Simulation summary

gaseous SiCl4(OH2)
functional: PBE0-D3(BJ)
molecular dipole moment: 1.46 D
energy of the highest-lying occupied molecular orbital: -9.06 eV
calculated E_gap (HOMO-LUMO): 8.15 eV
ZPVE: 78.3 kJ/mol
standard molar entropy S°_m(298 K): 444 J/(mol K)
harmonic frequency of the strongest IR band: 611 1/cm

amorphous Si3N4 with 4.3×10¹⁴ cm⁻² NH2 and 4.3×10¹⁴ cm⁻² NH, reaction N-H* + Ru(EtCp)2 → N-Ru(EtCp)* + EtCpH (Ru(EtCp)2 = bis(ethylcyclopentadienyl)ruthenium) at a full inhibitor layer of trichloro(propyl)silane (bound by Si(nPr)Cl3 + H* → SiC3H7Cl2* + HCl; 2.6 per nm²), less one molecule per cell,, 1.16 nm² cell
functional: optB88-vdW//r2SCAN+rVV10
remark: not checked against measurements; its edge-sharing tetrahedra may be unusually reactive; one patch of a glass that a learned potential made; the slab has a lower form
apparent barrier (transition state vs. separated reactants): 2.63 eV
activation energy from the adsorbed state: 3.62 eV
E_TS(inhibited) − E_TS(uninhibited), each at its best site: 1.33 eV
reaction energy before product desorption, relative to the separated reactants: 1.76 eV
overall reaction energy, separated reactants to separated products: 2.02 eV

CHNH2(ad) → CNH2(ad) + H(ad) on β-Mo2N(001) (Mo/N-terminated)
functional: rev-vdW-DF2
remark: this method missed its lab check
reaction barrier measured from the adsorbed reactant: 0.21 eV

bond-breaking step that turns adsorbed CH3CCHCCH2 into adsorbed CH2CCHCCH2 plus hydrogen adatom on Ni/Si-terminated NiSi(111)
functional: r2SCAN+rVV10//rev-vdW-DF2
remark: the same calculation in rev-vdW-DF2 missed its lab check
reaction barrier measured from the adsorbed reactant: 1.08 eV

adsorbed Ru(C6H6) on the Ru/Si-terminated (110) surface of CsCl-type RuSi
functional: rev-vdW-DF2
remark: this method missed its lab check
formation energy referenced to solid Ru and gas-phase CH4 and H2: 5.83 eV

a-InZnO (In:Zn = 1:5), O atom (bonded to 1 In and 4 Zn; 3.87 Å from the defect) at an O vacancy holding one H (charge +1; as H on metal; the missing O was bonded to 3 In; nearest metals In at 2.1 Å, In at 2.2 Å, In at 2.9 Å, In at 3.5 Å and Zn at 3.6 Å)
functional: DFT-r2SCAN
remark: not checked against measurements; a learned potential made the glass; without the cell's charged background, about 0.2 eV higher per unit of positive charge; with the core hole its sign may differ
O 1s BE shift (initial state only) vs. mean O BE of the defect-free film: 0.52 eV
O 1s binding energy shift without final-state effects, relative to the same atom in the absence of the defect: 0.16 eV

hydroxylated monoclinic HfO2(-111), with 2.3 terminal OH and 2.3 bridging OH per nm², after adsorbing 1.5 HCl per nm², 1.31 nm² cell
functional: r2SCAN+rVV10
slab VBM vs. vacuum: -7.17 eV
conduction band minimum of the slab relative to vacuum: -2.47 eV

zinc blende BN, interstitial P atom, charge +1, no free-carrier scattering, 1e20 defects/cm³
functional: HSE06 (partly with r2SCAN force constants) + T-matrix and Boltzmann transport
remark: the same calculation in r2SCAN missed its lab check on dopants that give free carriers; the defect's scattering is probably a little low
phonon thermal conductivity at 300 K including only the defect's force-constant perturbation and not its mass: 300 W/m·K

MgO (magnesium oxide), Mg-vacancy-assisted migration of Mg-site Al, path: the lowest for long-range travel, charge -1
functional: DFT-HSE06
remark: not checked against measurements
migration energy: 2.24 eV

monoclinic ordered Sc0.125Al0.875N [Cm, monoclinic], As on the Al site, an ordered alloy, on the 2a site with 4 N neighbours at a mean 1.91 Å
functional: DFT-r2SCAN
no. of unpaired e⁻ (charge +2): 0.0
no. of unpaired e⁻ (charge 0): 0.0
no. of unpaired e⁻ (charge -2): 0.0
no. of unpaired e⁻ (charge -3): 1
no. of unpaired e⁻ (charge -4): 0.0
As local moment for q = -3 (PAW sphere): 0.30 Bohr magnetons

gaseous CrO2Me2, name: dimethyldioxochromium
functional: B2GP-PLYP-D3(BJ)//ωB97X-D3(BJ)
remark: not checked against measurements; spin-contaminated
adiabatic EA: 1.70 eV

surface-bound Zn(C2H5)(hfacac) on Cu(111), hfac: hexafluoroacetylacetonate
functional: rev-vdW-DF2
ΔZPE_ads: -0.04 eV
net Bader charge of the adsorbate: -0.24 e
ΔΦ (after minus before adsorption) at one adsorbate per 1.41 nm²: 0.12 eV
highest adsorbate normal-mode frequency (harmonic approximation): 3134 1/cm

wurtzite Al0.67Sc0.33N in which Ti replaces 8.33% of the cations and C replaces 8.33% of the anions, stress-free, one quasi-random Al28Sc16Ti4C4N44 cell
functional: DFT-PBEsol
remark: not checked against measurements
a: 3.317 angstrom
lattice constant c: 4.892 angstrom

rhombohedral ZnInGaO4 (zinc indium gallium oxide) [R3m, rhombohedral], Mg on the In site, ordered model, charge -1, no free-carrier scattering, 1e20 defects/cm³, averaged over directions
functional: PBEsol (partly with r2SCAN force constants) + T-matrix and Boltzmann transport
remark: the same calculation in r2SCAN missed its lab check on dopants that give free carriers; the defect's scattering is probably a little low; the real, disordered material conducts heat much less well; probably a little high, from the phonon mesh
suppression of the phonon thermal conductivity at 300 K: 7.9 %
defect-induced thermal resistivity at 300 K: 3.7 m K/kW

bare Ru(0001) surface, methoxo(methyl)bis(methylcyclopentadienyl)hafnium adsorbed on a full inhibitor layer of pyridine (bound by pyridine → pyridine*; 2.5 per nm²), 1.57 nm² cell
functional: transition-state theory on optB88-vdW//r2SCAN+rVV10
remark: not checked against measurements; with estimated vibrations
Arrhenius E_a for molecular desorption at 250 °C: 0.93 eV
log10 of the first-order rate constant for molecular desorption in s⁻¹ at 150 °C: 7.7
log10 of the first-order rate constant for molecular desorption in s⁻¹ at 250 °C: 9.8
log10 of the first-order rate constant for molecular desorption in s⁻¹ at 350 °C: 11.2

C2H4N4 binding to [Fe(H2O)6]³⁺ in water (giving [Fe(C2H5N4)(OH)(H2O)4]³⁺ + H2O), ligand, in any protonation state: 3-amino-1,2,4-triazole
functional: ωB97M-V/SMD//B3LYP-D4 with 12 explicit outer waters
remark: this method missed its lab check; the method's mean absolute error on like measurements is 1.8 log units
common logarithm of the equilibrium binding constant at 25 °C: 1.0
standard-state reaction Gibbs free energy (25 °C): -5.8 kJ/mol

gaseous BrF4, name: bromine tetrafluoride
functional: ωB97M-V//ωB97X-D3(BJ)
cation relaxation energy (E_relaxed − E_neutral geometry): -1.68 eV
energy change of the anion on relaxation from the neutral geometry: -1.29 eV

bare W(110), reaction Mo(MeCp)(CO)2(NO) → O* + C8H7MoNO2* (Mo(MeCp)(CO)2(NO) = dicarbonyl(methylcyclopentadienyl)(nitrosyl)molybdenum) at a full inhibitor layer of acetylacetone (enol) (bound by Hacac → C5H7O2* + ½ H2; 2.7 per nm²), 1.48 nm² cell
functional: r2SCAN+rVV10
remark: not checked against measurements; a spectator ligand has slipped on or left its metal
reaction energy before product desorption, relative to the separated reactants: -1.70 eV

amorphous In-Ga-Zn oxide (In:Ga:Zn = 10:1:1), O atom (bonded to 4 In; 2.63 Å from the defect) at an O vacancy (charge +2; the missing O was bonded to 4 In; nearest metals In at 2.3 Å, In at 2.4 Å, In at 2.4 Å, In at 2.8 Å and In at 3.4 Å)
functional: DFT-r2SCAN
remark: such values missed their lab check; a learned potential made the glass
oxygen-17 quadrupolar coupling C_Q: 3.71 MHz
electric field gradient asymmetry parameter: 0.85

gaseous RhCp(NCMe), name: (acetonitrile)(cyclopentadienyl)rhodium
functional: B2GP-PLYP-D3(BJ)//ωB97X-D3(BJ)
remark: not checked against measurements; spin-contaminated
E(neutral) − E(anion) at the anion's equilibrium geometry: 1.17 eV

gas-phase dissociative ionization e⁻ + GeH2(PMe3) → GeH2 + PMe3⁺ + 2 e⁻
functional: PBE0-D3(BJ)//ωB97X-D3(BJ)
remark: not checked against measurements
minimum energy thermochemically required for the reaction at 0 K: 9.20 eV

Mo in place of one Rh atom in the top plane of the Rh(110) surface
functional: rev-vdW-DF2
vertical position of Mo above the clean surface's outermost atoms: -0.08 angstrom
Δr(Mo) relative to the lattice site: 0.08 angstrom
shortest Mo–Rh distance: 2.50 angstrom
Mo Bader charge: 0.83 e
greatest distance moved by a host atom: 0.06 angstrom

tetragonal Al-V compound Al3V [I4/mmm, tetragonal], stoichiometric crystal, D022 structure
functional: r2SCAN + transition-state theory with r2SCAN vibrations
remark: this method missed its lab check on diffusion in compounds; a lower path may exist
E_a of Al net-transport diffusivity (not tracer) at 300 °C, ⊥ c: 2.76 eV
base-10 logarithm of the in-plane (basal) diffusion coefficient of Al for net transport rather than tracer motion, in cm²/s, at 100 °C: -38.5
base-10 logarithm of the in-plane (basal) diffusion coefficient of Al for net transport rather than tracer motion, in cm²/s, at 300 °C: -25.5
base-10 logarithm of the in-plane (basal) diffusion coefficient of Al for net transport rather than tracer motion, in cm²/s, at 400 °C: -21.9
frequency factor D_0 for net aluminum transport perpendicular to the c axis (not tracer diffusion): 0.06 cm²/s
basal-plane activation volume ΔV* of the net-transport diffusion coefficient of Al (not the tracer coefficient): 0.99 atomic volumes

gas-phase ion-pair formation e⁻ + SiMe3Et → SiMe2Et⁺ + CH3⁻ + e⁻
functional: r2SCAN-D4//ωB97X-D3(BJ)
remark: not checked against measurements
minimum energy thermochemically required for the reaction at 0 K: 9.96 eV